Computed values

rhodium aluminum germanide (RhAl4Ge) (I41/amd) by r2SCAN meta-GGA → bulk modulus 105 GPa